Calculated properties

crystal	space group	case	theory	remark	surface energy [J m-2]
YPt2Ge	Pnma	(110) surface, 7.6 Å film	MS-PBEl	doubtful: it includes the strain energy of another functional's geometry	1.32